First-principles data

Task: estimate the r²SCAN result for tetragonal (P42/nmc) HfO2:Sc with Sc at a cation-site fraction of 6.25% and compensating V_O at an O-site fraction of 1.56% (polar-phase (111) in-plane lattice, ε_∥ = -3%, this phase in its lowest-energy epitaxial orientation, single quasirandom Hf30Sc2O63 supercell) (remark: the same calculation in r2SCAN+rVV10 missed its lab check; the tetragonal cell is distorted, and is tetragonal only on average).
Answer: total energy relative to the ferroelectric orthorhombic (Pca2_1) film -33.4 meV per formula unit

Q: What does HISS give for a near-interface V_O–H defect in the m-HfO2(001)/a-SiO2 stack (m-HfO2 side of interface 1, defect-interface separation 0.7 Å) (remark: one site in one model; the defect moves or rebonds away from this site; its rebonding leaves an atom further out short of a bond; includes a wider rearrangement of the stack; not checked against measurements)?
A: The binding energy with respect to atomic H (positive = exothermic binding), q = 0 → 0 is 3.34 eV, the binding energy with respect to atomic H (positive = exothermic binding), q = -1 → -1 is 3.66 eV and the binding energy (positive if bound) relative to a free H atom (Fermi level at the CBM of monoclinic HfO2) is 3.04 eV.